Computed values

| compound | space group | method | mean distance from Zr to its 15 nearest neighbours [Å] | mean distance from Hf to its 15 nearest neighbours [Å] |
|---|---|---|---|---|
| ordered Hf₀.₅Zr₁.₅Ni₃ | Cm | r2SCAN meta-GGA | 2.972 | 2.960 |